a regular C-C bond with added H and OH near the interface of SiO2 on the polar faces of 4H-SiC (model 4) (1.1 Å into the 4H-SiC from interface 1, the Si face, (0001), of 4H-SiC against SiO2) was studied in HSE06 (remark: one site in one model; the defect moves or rebonds away from this site; its depth differs with its charge), where its net spin moment, q = +1 equals 1 Bohr magnetons and its largest atomic Hirshfeld spin population, on C, charge state +1 equals 0.44 Bohr magnetons.

Within ωB97X-D3(BJ), the gas-phase transition structure for abstraction by O from AlH(CH3)2, forming AlH(CH2)(CH3) and OH (triplet path) is found to have a breaking C–H bond length of 1.29 Å, a Mayer bond order (MBO) of the C–H bond being broken of 0.53, an incipient O–H bond distance of 1.21 Å and a Mayer bond index for the forming O-H bond of 0.43.

the transition state for F penetration into the Rh(100) surface (the most weakly bound atom of an adsorbed layer of 10.4 F atoms/nm² (6 per cell), with the others left on the surface, between its most stable site up to 2.15 Å deep and that 2.15 to 4.3 Å deep) was studied in rev-vdW-DF2 (remark: the saddle leads to a state with a displaced host atom; the saddle leads to a state with another adatom moved), where its vertical position of F above the clean surface's outermost atoms equals -0.78 Å, its d_min(F–Rh) equals 2.01 Å, its nearest-neighbor F–F distance between this atom and the rest of the layer equals 3.78 Å and its AIM atomic charge q_F equals -0.63 e.

Within r²SCAN on HSE06 geometries, the Mg_{Ga}–Ca_{Ga} complex in hexagonal gallium mononitride (charge -1, spin 1/2, about Cs symmetry, nucleus: Ga with 4 N at 1.93 to 1.94 Å, 1.93 Å from the atom with the most spin, mean of 2 alike) is found to have a ⁶⁹Ga nuclear quadrupole coupling eQV_zz/h of 10.7 MHz and a spin-up minus spin-down electron count in the atom's Voronoi cell of -0.008 electrons.

H at an interstitial site in amorphous In-Ga-Zn oxide (In:Ga:Zn = 1:3:6 at. ratio) (154-atom sample no. 1) was studied in HSE06 (remark: a learned potential made the glass; the activation energy is too high, to judge by measurements), where its migration energy for long-range transport measured from the global-minimum site, charge state +1 equals 1.23 eV.

A Zn atom (bonded to 4 O; 2.93 Å from the defect) at interstitial H (charge -1; as H on metal; nearest metals Zn at 1.6 Å, Zn at 1.8 Å, Zn at 2.9 Å, In at 2.9 Å and In at 3.1 Å) in a-InZnO (In:Zn = 2:1) was studied in r²SCAN (remark: not checked against measurements; a learned potential made the glass; usually not the lowest form at this charge; without the cell's charged background, about 0.2 eV higher per unit of positive charge; with the core hole its sign may differ), where its initial-state Zn 1s core-level shift (CLS) from the mean Zn binding energy in the defect-free film equals -0.47 eV and its change in the atom's initial-state Zn 1s binding energy on introducing the defect equals 0.00 eV.

An O atom (bonded to 1 Ga and 2 Zn; 3.09 Å from the defect) at interstitial H (charge -1; as a hydroxyl; nearest metals Ga at 2.4 Å, Ga at 2.4 Å, Ga at 2.6 Å, Ga at 2.9 Å and Ga at 3.0 Å) in a-GaZnO (Ga:Zn = 2:1) was studied in r²SCAN (remark: such values missed their lab check; a learned potential made the glass; metals trap two of the electrons; includes a lasting rearrangement of the glass), where its ¹⁷O QCC (C_Q) equals 5.16 MHz and its EFG asymmetry parameter η equals 0.78.

an Hf atom inserted into amorphous Ni55W45 (relaxed from the largest voids, mean over sites) was studied in r²SCAN (remark: a learned potential made the glass), where its Hf Bader charge at the local minimum equals 1.50 e, its volume assigned to hafnium at rest by Bader partitioning of the charge density equals 12.5 Å3, its Hf magnetic moment at the energy minimum equals 0 Bohr magnetons and its equilibrium distance between Hf and the closest atom equals 2.48 Å.

Within HSE06, the Hg_{Si} defect in 4H-carborundum (4H polytype, charge -1, spin 1/2, on the hexagonal site of Si, about C1 symmetry, nucleus: Si with 4 C at 1.84 to 1.90 Å, 1.84 Å from the atom with the most spin, mean of 2 alike) (remark: the isotropic part lacks core polarization) is found to have a ²⁹Si A-tensor principal component of least magnitude of 20.4 MHz, a middle principal silicon-29 HFC value by magnitude of 21.0 MHz and a largest-magnitude principal component of A(²⁹Si) of 21.3 MHz.

Within DD-PBE0 on HSE06 geometries, the H_{i}–Be_{Al} complex in wurtzite aluminium nitride [No. 186] (charge -1, spin 1/2, about Cs symmetry, nucleus: Be with 4 N at 1.81 to 1.86 Å, part of the defect, 2.37 Å from the atom with the most spin) (remark: this charge is never the stable one) is found to have a ⁹Be Fermi contact parameter of -1.03 MHz, a ⁹Be dipolar HFC constant A_dip (A∥ = A_iso + 2A_dip) of -0.46 MHz, a ⁹Be quadrupole coupling constant of -0.12 MHz and a spin-up minus spin-down electron count in the atom's Voronoi cell of 0.001 electrons.

Zn solute at the fcc Ir Σ3 (111)[1-10] STGB (coherent twin) (substituting for Ir, 1.3 solute atoms per nm²) was studied in PBEsol + Landauer transport (remark: the same calculation in r2SCAN missed its lab check on pure metals' clean boundaries; may not be converged), where its excess specific resistance relative to the clean boundary equals 0.107 fΩ m², its ASR (area-specific resistance) equals 0.204 fΩ m², its average electron reflection coefficient equals 28.1 % and its ballistic Landauer conductance per unit area equals 1.378 ×10¹⁵ S/m².

Within r²SCAN with semicore states, a Ga atom (bonded to 4 O at 1.84 to 1.90 Å) in a-InGaO (In:Ga = 1:2) (defect-free, quenched sample 7) (remark: such values missed their lab check; a learned potential made the glass) is found to have a NQCC C_Q for Ga-71 of -17.0 MHz.

a-In-Zn-O (In:Zn = 5:1) containing an H_i defect (mean over 11 sites with 2 In around the site) was studied in HSE06 (remark: a learned potential made the glass; probably too shallow; leaves out levels buried in the valence band), where its filled H KS level vs. CBM, -1 charge state equals -1.55 eV.

InN (P63mc) with Te on 6.25% of the N sites (2.0×10²¹ cm⁻³) (periodic array of neutral dopants, at the undoped r2SCAN lattice, no spin-orbit coupling) was studied in HSE06 on r²SCAN geometries (remark: not checked against measurements), where its valence-band shift ΔEv relative to the undoped crystal, aligned at the host cores equals 0.210 eV, its fraction of spectral weight preserved at the valence band edge equals 56 %, its projection of the VBM state onto Te equals 29 %, its CBM energy of the doped crystal relative to the pristine CBM, after alignment at the host cores equals -0.211 eV, its spectral weight PKm(k) of the conduction band edge state equals 88 % and its fraction of the conduction band edge state on tellurium equals 1.5 %.

The band of the Mo-O stretch of O bonded to Mo and Sn (one mode per cell) at the reacting site after the step MoO2Cl2 → MoO2Cl* + Cl* on clean SnO2(110) (rutile) (1.3 nm² cell) was studied in PBEsol (remark: such values missed their lab check in r2SCAN+rVV10; the product may have lower forms), where its harmonic frequency equals 779 cm-1.

an As dangling bond (backed by two Ga and one As) near the interface of Al2O3 on As-terminated GaAs(001) (1.2 Å into the GaAs from interface 1, the upper As-terminated (001) face of GaAs against Al2O3, total charge 0, reaction: among the atoms of As• + HCl, a step that breaks Cl-H and forms As-H) was studied in r²SCAN + harmonic transition-state theory (remark: one path at one site in one model; a more direct path may be much lower; only H's modes are counted; no tunnelling; not checked against measurements), where its kinetic isotope effect on the reverse rate constant, kH/kD, at 125 °C equals 1.3 and its kinetic isotope effect on the reverse rate constant, kH/kD, at 400 °C equals 1.4.

Within PBEsol, randomly placed In atoms on Al sites in CuAl2 [I4/mcm] (24.8 per 100 lattice sites, or 37% of the Al sites) is found to have an electronic density of states at the Fermi energy, N(EF) of 0.31 states/(eV atom).

Within harmonic transition-state theory on rev-vdW-DF2, SiHCl3* → SiHCl2* + Cl* on CoSi2(111), Si-terminated, 3.6 CO nm⁻² precoverage (1.12 nm² cell) (remark: this method missed its lab check on clean surfaces' barriers) is found to have a base-10 logarithm of the forward reaction rate constant in s⁻¹ at 200 °C of -0.1, a base-10 logarithm of the forward reaction rate constant in s⁻¹ at 300 °C of 2.1, a base-10 logarithm of the forward reaction rate constant in s⁻¹ at 400 °C of 3.7, a log10 of the reverse rate coefficient in s⁻¹ per surface site at 300 °C, for unit coverages of the reacting species of -1.1 and a log10 γ (reaction probability per gas-phase collision with the surface, no blocking by the layer, 300 °C) of -10.2.

the reaction Al(CH3)ClI* → Al(CH3)Cl* + I* on Al/Cu-terminated η2-CuAl(001) (axes b < c < a) was studied in RPBE//rev-vdW-DF2, where its forward barrier Ea,fwd, referenced to the adsorbed reactant equals 0.53 eV and its ETS − E(gas-phase reactant) equals -0.74 eV.

Within r²SCAN+rVV10//rev-vdW-DF2, the reaction RuH2(PF3)4(g) + 6 Al(C2H5)3(g) → RuAl6(s) + 4 PF3(g) + 18 C2H4(g) + 10 H2(g), per RuH2(PF3)4 consumed (remark: this method missed its lab check, putting depositions too far uphill) is found to have a reaction Gibbs energy at 200 °C with all gaseous species at partial pressures of 1 bar of 0.18 eV.

an excess oxygen atom in a-Zr41Si11N48 (mean over cells, most stable site half filled in equilibrium with ideal triplet O2 gas) was studied in r²SCAN (remark: not checked against measurements; a most stable site has a host atom moved to another place, and a lower one may have been missed; the glass itself settled at a site, which makes this unsure; a site's energy may be too low, if the glass itself settled; a learned potential made the glass), where its base-10 logarithm of the gas pressure in bar at 25 °C equals -167.2, its base-10 logarithm of the gas pressure in bar at 100 °C equals -131.7 and its base-10 logarithm of the gas pressure in bar at 400 °C equals -68.8.

A Zn atom (bonded to 4 O at 1.89 to 2.20 Å) in a-GaZnO (Ga:Zn = 1:2) (defect-free, quenched sample 5) was studied in r²SCAN with semicore states (remark: such values missed their lab check; a learned potential made the glass), where its ⁶⁷Zn quadrupolar coupling constant C_Q equals 29.5 MHz.

the cleavage of the Si–O bond in SiH3-OH by aqueous HF (3 further explicit waters, etchant at 1 mol/L, associative path) was studied in DLPNO-CCSD(T)/CBS//B3LYP-D4 plus ωB97M-V/SMD solvation (remark: this method missed its lab check), where its G(INT2, adduct) − G(separated reactants) at 25 °C equals 6.2 kJ mol⁻¹.

Within HSE06 on r²SCAN geometries, an O atom (bonded to 3 In; 3.22 Å from the defect) at interstitial H (charge -1; as a hydroxyl; nearest metals In at 2.4 Å, Zn at 2.4 Å, In at 2.5 Å, Ga at 2.6 Å and In at 3.1 Å) in amorphous In-Ga-Zn oxide (In:Ga:Zn = 3:2:1) (remark: such values missed their lab check; a learned potential made the glass; metals trap two of the electrons, and in HSE06 such forms are almost never as stable as charge +1) is found to have a ¹⁷O QCC (C_Q) of 5.79 MHz.